DFT results

With r²SCAN, we obtain for MgH(BH<sub>4</sub>) [F222] a volume of 14.2 Å³ per atom.
With r²SCAN, we obtain for sodium trichloride [Pa-3] an energy of formation of -1.03 eV per atom.